crystal	symmetry	system	method	remark	energy relative to the P1 order with 54% unlike pairs [meV/atom]
SrAs₂Se₃S	P1, No. 1	P1 ordering, 36% unlike pairs	SCAN	doubtful: it includes the strain energy of another functional's geometry	15.27